trigonal HfZrCTe [P-3m1, No. 164] / MACE-MPA-0 (machine-learned potential) / frequency of the lowest Γ-point optical mode (negative values denote imaginary frequencies): 68.70 1/cm
hexagonal Mg4Pt2GaSi [P-6m2, No. 187] / MACE-MPA-0 (machine-learned potential) / frequency of the lowest Γ-point optical mode (negative values denote imaginary frequencies): 69.61 1/cm
tetragonal Ca4Au5In [P4/mmm, No. 123] / PET-MAD-S 1.6 (machine-learned potential) / frequency of the lowest Γ-point optical mode (negative values denote imaginary frequencies): 24.37 1/cm
orthorhombic GaAlBAs3 [Imm2, No. 44] / DFT-PBEsol / frequency of the lowest Γ-point optical mode (negative values denote imaginary frequencies): 74.52 1/cm
tetragonal Ru4Ir4Ni [I4/mmm, No. 139] / SevenNet-l3i5 (machine-learned potential) / frequency of the lowest Γ-point optical mode (negative values denote imaginary frequencies): 86.38 1/cm
triclinic WReS4 [P-1, No. 2] / rVV10 / frequency of the lowest Γ-point optical mode (negative values denote imaginary frequencies): 48.96 1/cm
orthorhombic HgZnS2 [Pna21, No. 33] / DFT-PBEsol / frequency of the lowest Γ-point optical mode (negative values denote imaginary frequencies): 31.10 1/cm
rhombohedral ScBiTe3 [R3m, No. 160] / PET-OMAD-S+D3(BJ) (machine-learned potential) / frequency of the lowest Γ-point optical mode (negative values denote imaginary frequencies): 47.81 1/cm
tetragonal YTaO4 (yttrium tantalate) [I41md, No. 109] / DFT-PBEsol / frequency of the lowest Γ-point optical mode (negative values denote imaginary frequencies): 70.51 1/cm
MnPt3Cu [Cmcm] / SevenNet-l3i5 (machine-learned potential) (remark: not the ground state) / frequency of the lowest Γ-point optical mode (negative values denote imaginary frequencies): 69.07 1/cm
LaCr2P2 [I4/mmm] / DFT (r2SCAN) (remark: doubtful) / frequency of the lowest Γ-point optical mode (negative values denote imaginary frequencies): 106.8 1/cm
orthorhombic BaAg2VS4 [I222, No. 23] / PET-OMat-S (machine-learned potential) / frequency of the lowest Γ-point optical mode (negative values denote imaginary frequencies): 34.22 1/cm